Computed values

SbI3 (R-3), on the lattice of AsI3; r²SCAN+D3(BJ) (remark: doubtful); ⟨d_NN⟩ (Sb site, 6-fold coordination): 3.009 Å